DFT results

When the (1 1 0) surface of chalcopyrite CuInS2 (3.9 Å film) is calculated with GGA-PBE, the calculated lowest direct bandgap is 1.358 eV. Experimentally, bulk CuInS2 (chalcopyrite, I-42d) has a band gap of 1.5 eV (298 K).
We ran GGA-PBEsol on a N substitutional on O (N_O) (3-fold site) in Cs2PbO3 in No. 63 (16.7% N) and found that its total spin magnetic moment of the cell is 1 μB.